Calculated properties

Task: estimate the MN12-SX result for Al2AsN in Pmma (on the lattice of Al2NP).
Answer: calculated band gap 1.08 eV

Task: estimate the optB86b-vdW result for C2H6N10O2 in P-1 (remark: doubtful).
Answer: mean electron mass 3.60 m_e

Q: What does SevenNet-0 (machine-learned potential) give for the barium scandium silver oxide Ba2ScAgO4 in P4/mmm?
A: The elastic constant C44 is 14.19 GPa, the Poisson's ratio (Hill average) is 0.315, the longitudinal speed of sound in a polycrystal is 4.640 km/s, the transverse speed of sound in a polycrystal is 2.411 km/s and the elastic Debye temperature is 303.4 K.

Task: estimate the r2SCAN result for the Pt-Cu-Al compound PtCu6Al7 in P2/m.
Answer: density 6.888 g/cm³, mean distance to the nearest neighbour 2.564 Å, lattice constant a 6.465 Å, lattice constant b 3.209 Å, lattice constant c 8.958 Å and β of the conventional cell 96.97 °

Task: estimate the PET-OMat-S (machine-learned potential) result for the manganese aluminum boride Mn3AlB4 in Pmmm.
Answer: energy of formation -0.41 eV/atom

Task: estimate the PET-OMat-S (machine-learned potential) result for the strontium copper titanium selenide Sr2Cu2TiSe5 in C2/m.
Answer: energy of formation -1.15 eV/atom

Task: estimate the HSE06 result for BaPtAl2 in Cmcm.
Answer: energy of formation -0.87 eV/atom

Q: What does HSE06 give for Ba2CeSnO6 in Fm-3m?
A: The calculated band gap is 4.44 eV.

Task: estimate the PBEsol result for AgEuFTe in P4/nmm (+3% uniaxial strain along [110], other dimensions held).
Answer: mean distance to the nearest neighbour 2.698 Å, shortest distance from Te to its first shell of neighbours 2.872 Å and longest distance from Te to its first shell of neighbours 2.872 Å

Q: What does r2SCAN give for Cs2AgCuBr6 in I4/mmm (+3% biaxial strain in the (001) plane)?
A: The energy relative to the unstrained cell is 7.274 meV/atom and the mean in-plane stress, positive in tension is 1.132 GPa.

Task: estimate the PBEsol result for AuBa2IO2 in R-3m (remark: doubtful).
Answer: hole mass (harmonic mean over directions) 3.961 m_e

Task: estimate the HSE06 result for Ti8Rh in I4/mmm.
Answer: density of states within about 0.2 eV of the Fermi level 1.226 states/eV per atom

Q: What does r2SCAN give for the hafnium magnesium titanium antimonide HfMgTi2Sb2 in I4mm?
A: The bulk modulus is 92 GPa.

Q: What does Stillinger-Weber (force field) give for Hg4Se5TeZn2 in P3m1?
A: The shear modulus (Hill average) is 20.14 GPa, the Young's modulus (Hill average) is 53.92 GPa, the elastic constant C11 is 84.56 GPa, the elastic constant C12 is 43.49 GPa, the elastic constant C13 is 39.31 GPa and the elastic constant C33 is 86.96 GPa.

Q: What does PBEsol give for neptunium trichloride in P63/m (+1.5% uniaxial strain along [0001])?
A: The lattice constant a is 7.238 Å, the lattice constant c is 4.257 Å, the density is 5.904 g/cm³, the mean distance to the nearest neighbour is 2.852 Å, the shortest distance from Cl to its first shell of neighbours is 2.852 Å and the longest distance from Cl to its first shell of neighbours is 2.864 Å.
When unstrained NpCl3 (hexagonal, P63/m) is measured, a = 7.405, c = 4.27 Å and the density is 5.56 g/cm³.

Q: What does HSE06 give for Al6As3GaSb4 in R3m (+1.5% biaxial strain in the (0001) plane)?
A: The strain normal to the (0001) plane is -0.718 %.

Q: What does LDA give for ordered Sn0.25Si0.75O2 in C2 (+4.5% biaxial strain in the (001) plane) (remark: doubtful: the cells may differ in a second way, such as a distortion that only some of them made, so their differences needn't come from the stated change)?
A: The calculated smallest direct gap is 3.535 eV.

Task: estimate the rev-vdW-DF2 result for S4Se2Sn2Ti in P3m1.
Answer: volume 22.8 Å³/atom

Task: estimate the TM result for C6H18B3Cl6N3Ge3 in R3c.
Answer: hole mass (harmonic mean over directions) 6.202 m_e

Q: What does HSE06+D3(BJ) give for C20H8Cl4N2 in P21/c?
A: The calculated smallest direct gap is 0.997 eV.

Q: What does AM05 give for lead dioxide in Pnma (+1.5% biaxial strain in the (010) plane) (remark: doubtful: the average over energy may be far from the value at the Fermi level itself, and can even change the other way)?
A: The density of states within about 0.4 eV of the Fermi level is 0.572 states/eV per atom.

Q: What does HSE06 give for BaIn8Ni2Rh4Sr in P2/m?
A: The calculated band gap is 0.00 eV.

Q: What does HSE06 give for the titanium palladium oxide TiPd2O6 in P-31m?
A: The density is 6.456 g/cm³, the mean distance to the nearest neighbour is 1.971 Å, the lattice constant a is 4.990 Å, the lattice constant c is 4.255 Å and the mean distance from the Ti site to its 6 nearest neighbours is 1.976 Å.

Task: estimate the GAM result for Ba4Ni in Fdd2 (+1% biaxial strain in the (001) plane).
Answer: density of states within about 0.2 eV of the Fermi level 0.944 states/eV per atom, energy relative to the unstrained cell 0.503 meV/atom and mean in-plane stress, positive in tension 0.240 GPa

Q: What does r2SCAN give for Rb2Sc2Sb2S in I4/mmm?
A: The density of states within about 0.2 eV of the Fermi level is 0.202 states/eV per atom.

Q: What does PBEsol+DMFT give for delafossite PdCoO2 in R-3m (+2.4% shear strain between [1-100] and [0001])?
A: The largest lasting moment of a d shell in the paramagnet is 0.065 μB, the largest instantaneous moment of a d shell is 1.034 μB and the mass enhancement of the quasiparticles is 1.226.

Task: estimate the WC result for the Au-Cu compound Au2Cu in Fmmm (I4/mmm order).
Answer: calculated band gap 0.00 eV

Task: estimate the r2SCAN result for the Ta-Mo compound Ta4Mo3 in I4/mmm.
Answer: lattice constant a 3.229 Å, lattice constant c 22.66 Å, density 14.22 g/cm³, mean distance to the nearest neighbour 2.774 Å, shortest distance from Mo to its first shell of neighbours 2.762 Å and longest distance from Mo to its first shell of neighbours 2.802 Å

Q: What does BEEF-vdW give for the radium nickel chloride RaNiCl6 in R-3m (remark: without LO-TO splitting)?
A: The top optical phonon is 308 cm-1.

Q: What does MACE-MPA-0 (machine-learned potential) give for Co2NiRu3TiW in I212121?
A: The volume is 13.1 Å³/atom.

Q: What does HSE06+D3(BJ) give for In4S2Se3Te in Pm?
A: The onset of strong absorption (10 per μm) is 2.454 eV, the reflectance at 589 nm is 28.20 %, the refractive index at 589 nm is 3.244, the extinction coefficient at 589 nm is 0.251, the refractive index at 193 nm is 1.967 and the extinction coefficient at 193 nm is 2.015.

Task: estimate the r²SCAN+rVV10 result for the nickel thallium selenide NiTlSe in C2/m.
Answer: energy of formation -0.24 eV/atom